When monoclinic AgBi2PO6 [No. 10] is calculated with DFT-PBEsol, the enthalpy of formation is -0.64 eV atom⁻¹.

In the lab, LaPd (Cmcm) shows a formation enthalpy of -150 kJ/mol, or -0.79 eV/atom (298 K, high temperature calorimetry). When orthorhombic La-Pd compound LaPd [No. 63] is calculated with PET-MAD-S 1.6 (machine-learned potential), the enthalpy of formation is -0.87 eV atom⁻¹.